DFT (PBEsol) run on FePt3Cu2 in Cmmm, (010) surface, 17.5 Å film finished: net magnetic moment = 0.7 μB/atom
DFT-LDA run on YUBi2 in P4/mmm finished: net magnetic moment = 0.7 μB/atom
r2SCAN+rVV10 run on CoTeMoO6 in #18, two-dimensional crystal, thickness 1 layer (remark: not the ground state) finished: net magnetic moment = 0.3 μB/atom
DFT-LDA run on VFeSb in #194 (remark: doubtful) finished: net magnetic moment = 0.0 μB/atom
OFR2 run on MnAl in #221 finished: net magnetic moment = 0.9 μB/atom
optB88-vdW run on (1 1 0)-oriented CoNiCu surface in #99, film thickness 5.2 Å finished: net magnetic moment = 0.8 μB/atom
DFT (PBEsol) run on (1 0 1)-oriented TbTi2Ga4 surface in #139, film thickness 8.4 Å finished: net magnetic moment = 0.9 μB/atom
HISS run on YFe4As2 in #136 finished: net magnetic moment = 1.6 μB/atom
DFT (PBEsol) run on PdRuF6 in R-3, (10-10) surface, 4.3 Å film finished: net magnetic moment = 0.2 μB/atom
r2SCAN meta-GGA run on Ti5Co4Al in P4/mmm, (101) surface, 5.7 Å film (remark: doubtful) finished: net magnetic moment = 0.4 μB/atom
AM05 run on WIr2Co in #40 finished: net magnetic moment = 0.0 μB/atom
r2SCAN meta-GGA run on KH2NiPO5 in Pmn21, (100) surface, 8.3 Å film finished: net magnetic moment = 0.2 μB/atom
HSE06 hybrid DFT run on Cu2NiGeO5 in #12 finished: net magnetic moment = 0.4 μB/atom
r2SCAN meta-GGA run on Pt7Ni2, (11-20) film, about 7 Å thick ({211} on the underlying cubic axes), with Pd for the outermost Pt finished: net magnetic moment = 0.5 μB/atom
DFT (PBEsol) run on (1 0 0)-oriented DyMn2Ge2 surface in #139, film thickness 7.8 Å finished: net magnetic moment = 1.8 μB/atom
r2SCAN+SOC run on Ir2Ni in Pnma, (001) surface, 3.9 Å film finished: net magnetic moment = 0.5 μB/atom